At the optB88-vdW on rev-vdW-DF2 geometries level, an ordered monolayer of the carboxylic acid C7H5F9O2 (R-COOH → RCOO* + ½ H2, R = 1H,1H,2H,2H-perfluorohexyl) on Pt(111) (clean surface) (remark: this kind of calculation missed its lab check) shows an energetically most favorable coverage on a per-molecule basis (out of 2.5, 3 and 3.75) of 3.00 molecules/nm².

At the rev-vdW-DF2 level, an ordered monolayer of the phosphonic acid C6H2F5O3P (R-PO(OH)2 → RPO3H* + H*, R = pentafluorophenyl, H* on a surface anion) on pristine GaN(10-10) (remark: this kind of calculation missed its lab check; at one density or more, protons moved, so the layer isn't quite the equation's product) shows an energetically most favorable coverage on a per-molecule basis (out of 2.43, 3.04 and 4.06) of 3.04 molecules/nm².